Computed values

crystal & system & functional & remark & change in adsorption energy from the clean surface (positive if weaker) [eV] \\
\hline
CH3CH2I adsorbed on Ru(0001) precovered with 0.6 cymene per nm² & 1.59 nm² cell, cymene: p-cymene & r2SCAN+rVV10//rev-vdW-DF2 & the same calculation in rev-vdW-DF2 missed its lab check on clean surfaces; the clean surface's cell may differ in width & 0.12 \\
CH3 adsorbed on Mo(110) precovered with 1.1 PhMe per nm² & simulation cell of 1.75 nm² in the surface plane & optB88-vdW//rev-vdW-DF2 & the same calculation in rev-vdW-DF2 missed its lab check on clean surfaces; the clean surface's cell may differ in width & 0.02 \\
NH$_2$NH adsorbed on an Ir(111) slab already carrying 2.5 Me-amd per nm² & 1.61 nm² cell, Me-amd: N,N'-dimethylacetamidinate & rev-vdW-DF2 & this method missed its lab check on clean surfaces; the clean surface's cell may differ in width & 0.56 \\